DFT results

Mg7SiN6 (#72) by ensemble Monte Carlo (on r2SCAN's valleys corrected by HSE06) → percentage fall in electron velocity from its maximum on doubling the field at 600 K 29 %, maximum of the electron velocity–field curve at 600 K 2.06 10⁷ cm/s, electric field to reach 90% of the maximum electron drift velocity at 600 K 300 kV/cm, electron mobility parallel to the electric field at 600 K (Monte Carlo) 98 cm²/Vs, threshold field Eth for peak electron velocity at 600 K 420 kV/cm, electron ⟨E⟩ at 100 kV/cm, 600 K 0.097 eV